aqueous [Fe(CH2N5)(OH)(H2O)4] (octahedral, quintet, ligand bound by 1 ring N; ligand, in any protonation state: 5-aminotetrazolate) was studied in ωB97M-V/SMD//B3LYP-D4 with no outer waters, where its Wiberg bond order from Fe to the ligand's ring N equals 0.21, its Wiberg bond order from Fe to hydroxide equals 0.37, its lowest Wiberg bond order from Fe to water equals 0.11 and its highest Wiberg bond order from Fe to water equals 0.12.